r²SCAN+rVV10 run on BaKNa3P2 in #160 finished: E_form = -0.6 eV/atom
r²SCAN+rVV10 run on ClO7TaW in #2 finished: E_form = -1.9 eV/atom
r²SCAN+rVV10 run on ordered Ba0.5Ca0.5Cl4 in #12 finished: E_form = -1.8 eV/atom
r2SCAN run on ordered Hf0.5Zr0.5C in #123 finished: E_form = -1.0 eV/atom
r²SCAN+rVV10 run on Cl4F6Si3 in #2 finished: E_form = -2.5 eV/atom
r2SCAN run on Cu2NaP2Sr in #58 finished: E_form = -0.7 eV/atom
r²SCAN+rVV10 run on B2Co2Zn in #65 finished: E_form = -0.2 eV/atom
r2SCAN run on Ba2O6PbSb in #225 finished: E_form = -2.2 eV/atom
r2SCAN run on CrMn12Ni3Si26 in #1 finished: E_form = -0.2 eV/atom
r²SCAN+D4 run on AcAsS in #11 finished: E_form = -1.9 eV/atom
r²SCAN+rVV10 run on CuKTe2 in #139 finished: E_form = -0.6 eV/atom
r²SCAN+rVV10 run on TlCuHfSe3 in Cmcm finished: E_form = -1.0 eV/atom
r2SCAN run on AlLi8N in #156 finished: E_form = -0.3 eV/atom
r²SCAN+rVV10 run on CaPbSr in #62 finished: E_form = -0.8 eV/atom
r2SCAN run on B3 beryllium selenide finished: E_form = -0.9 eV/atom
r2SCAN run on Cs3FO in #148 finished: E_form = -1.8 eV/atom